LiMgAg4 in C2/m | DFT (r2SCAN) | shear elastic modulus: 19 GPa | E: 51 GPa
PdAl<sub>4</sub>Si in No. 166 | DFT (r2SCAN) | shear elastic modulus: 37 GPa | E: 99 GPa